DFT results

## NaH in Fm-3m, +2% biaxial strain in the (001) plane
PET-OMat-S (machine-learned potential) results
lowest optical phonon at the zone centre (negative if imaginary): 417.3 cm⁻¹

## zinc-blende GaN in F4̄3m, (001) biaxial strain, ε = +2.4%
PBE+D3(BJ)-ATM results
lowest optical phonon at the zone centre (negative if imaginary): 504.1 cm⁻¹
mean electronic relative permittivity: 6.194
experimental value: unstrained GaN (zinc blende, F-43m): electronic permittivity 5.35 (single crystal, 300 K)